Calculated properties

compound	symmetry	case	method	electron work function [eV]	experimental value
BGe3Nb5	P63/mcm, no. 193	(11-22) surface	r²SCAN	4.3	-
C2N4ThZr5	P21/m, no. 11	(001) surface	r²SCAN	2.2	-
AlPtSm	Pnma, no. 62	(210) surface	r²SCAN	3.5	-
Pt2TiZn	P4/mmm, no. 123	(212) surface	r²SCAN	4.2	-
C2HfN2TaZr2	Cmmm, no. 65	(021) surface	r²SCAN	2.8	-
OsRe3Sc2	P63/mmc, no. 194	(10-12) surface	r²SCAN	3.9	-
Ge2La	P6/mmm, no. 191	(10-11) surface	r²SCAN+rVV10	3.9	-
CoGe2	I4/mcm, no. 140	(312) surface	r²SCAN	4.6	-
CaCu3	R-3m, no. 166	(0001) surface	r²SCAN	2.7	-
HfV2C2	R-3m	(0001) surface	r²SCAN	4.4	-
Ca2Sc2InO2	I4/mmm	(110) surface	r²SCAN	2.6	-
CsS3Sc2	P-3m1, no. 164	(01-12) surface	r²SCAN	2.2	-
Cr2Tc2Ti3	R-3m, no. 166	(02-21) surface	r²SCAN	3.7	-
bct In	-	(103) surface	r²SCAN	4.0	In (I4/mmm): work function = 4.1 eV
Heusler GaNi2Ti	Fm-3m, no. 225	(211) surface, no spin	r²SCAN	4.1	-
La2Sn3Tl5	Cmmm, no. 65	(010) surface	r²SCAN	3.9	-
Hf2N4YZr	R-3m, no. 166	(0001) surface	PBEsol	3.5	-
Ir3Si	I4/mcm, no. 140	(103) surface	r²SCAN	5.0	-
Heusler HoPd2Sn	-	(111) surface	r²SCAN	4.5	-
Au2Ba4Br	R-3m, no. 166	(0001) surface	r²SCAN+rVV10	2.5	-
Cu3LiPt5	Pmmm, no. 47	(100) surface	r²SCAN	4.8	-
Cd4Ir	Im-3m, no. 229	(310) surface	r²SCAN	3.8	-
C2SiTa3	P63/mmc, no. 194	(10-12) surface	r²SCAN	4.0	-
Be2SiTa3	Fddd, no. 70	(001) surface	r²SCAN	4.8	-
AlHf2W3	P63/mmc, no. 194	(10-10) surface	r²SCAN	4.1	-
Co5Ga4Sb2	C2/m, no. 12	(001) surface	r²SCAN	4.4	-
Bi4PdPt3	P-3m1, no. 164	(10-11) surface	PBEsol	4.2	-
LaCuSb2	P4/nmm	(101) surface	PBEsol	4.3	-
Hf2KS4	Pnma, no. 62	(100) surface	r²SCAN	2.7	-
Nb8O	Fmmm, no. 69	(012) surface	r²SCAN	4.3	-
GeMn2Te4	Pnma, no. 62	(100) surface	r²SCAN+rVV10	5.0	-
In5LiRh4	Cmmm, no. 65	(110) surface	r²SCAN+rVV10	4.1	-